## baddeleyite (ZrO2), Cu_i diffusion, path: the lowest for long-range travel within one plane, charge +1
r2SCAN meta-GGA results
remark: not checked against measurements
minimum eigenvalue of ΔPij = Pij(saddle) − ⟨Pij(ground state)⟩, averaged over orientations, P being the elastic dipole tensor (positive for expansion): -2.2 eV
intermediate principal value of the saddle-point elastic dipole tensor relative to the orientation-averaged ground state (positive = expansive): 12.7 eV
max. principal value of the migration dipole tensor, transition state minus orientational average of the ground state (> 0 for expansion): 16.2 eV

## gaseous (1,5-cyclooctadiene)(ethylcyclopentadienyl)iridium (Ir(EtCp)(cod)), C atom (bonded to 2 H and 2 C; C-C 1.50 to 1.52 Å), isolated molecule
PBEsol ΔSCF on r2SCAN+rVV10 geometries results
remark: its lab check passed, but lacked some of these elements
C 1s ionization potential (IP, relative to vacuum, aligned to one experimental line): 290.67 eV
C 1s binding energy shift relative to C bonded to 4 H in gas-phase CH4: -0.17 eV